DFT results

[DFT (PBEsol)] SrCaCu2O4 (No. 139): electronic DOS in a window of about ±0.4 eV centered on the Fermi energy = 0.204 states/eV per atom, Hill shear modulus = 71.82 GPa, Hill-averaged Young's modulus = 181.4 GPa, formation energy referenced to the P4/mmm phases of SrCuO2 and CaCuO2 = 16.25 meV per atom, Poisson's ratio (Voigt–Reuss–Hill average) = 0.263, polycrystalline longitudinal elastic wave velocity v_l = 6.453 km s⁻¹
[r2SCAN meta-GGA] CuCo3Ni2S8 (No. 160), neutral Cu-on-Co antisite defect, 28-atom cell: electronic DOS in a window of about ±0.4 eV centered on the Fermi energy = 0.490 states/eV per atom